DFT results

Calculations on Fe incorporated on the La sublattice in hexagonal La2O3 (charge +1, spin 3, about Cs symmetry, nucleus: La with 7 O at 2.33 to 2.71 Å, 3.38 Å from the atom with the most spin) with PBEsol on HSE06 geometries (remark: hardly checked against measurements for such a metal; not a gapped ground state in this method; the isotropic part lacks core polarization) yield an isotropic part of the ¹³⁹La hyperfine tensor of 7.26 MHz and a ¹³⁹La dipolar hyperfine term A_dip (A∥ = A_iso + 2A_dip) of 0.86 MHz.